{"formula": "MoWO6", "sg": "P4mm", "xc": "LDA", "remark": "doubtful: it includes the strain energy of another functional's geometry", "enthalpy of mixing ΔH_mix from the P4/nmm end members WO3 and MoO3 [meV/atom]": 0.454}